DFT results

According to transition-state theory on rev-vdW-DF2//r2SCAN+rVV10 (no better than guessing on published processes), the initial uptake of WCl5 after the inhibitor acetic acid (100 Pa; a full layer wherever it stays) on clean W(110) vs. a-Si3N4 bearing 4.3 NH2/nm² and 4.3 NH/nm² (precursor pressure of 10 Pa) (remark: this method missed its lab check on sticking probabilities; first steps on ideal surfaces, not a film's selectivity; one patch of a glass that a learned potential made; the limits are for a further step that takes 1 s or no time; the slab has a lower form; this approach missed its lab check on selectivity; uptake on Si3N4 may be too low; uptake on W(110) may be too low) has a lower bound on the base-10 logarithm of the uptake rate on W(110) relative to Si3N4 at 250 °C of -28.0, a lower bound on the base-10 logarithm of the uptake rate on W(110) relative to Si3N4 at 400 °C of -21.8, an upper limit of the log10 uptake-rate ratio W(110)/Si3N4 at 250 °C of -21.9 and an upper limit of the log10 uptake-rate ratio W(110)/Si3N4 at 400 °C of -16.7.